Calculated properties

formula, space group, case, method, remark, "PL FWHM (0 K, electron capture, initial charge +2) [eV]"
monoclinic hafnium dioxide, "P2₁/c, No. 14", "vacancy–Sn defect pair (VO–SnHf), oxygen site having 3 hafnium neighbours, mean distance 2.08 Å, excess of spin-up over spin-down worth 0 μB at charge +2 and 1 μB at charge +1, charge +1 relaxed to a metastable form", HISS, one charge is never the lowest (negative U); such values missed their lab check, 0.49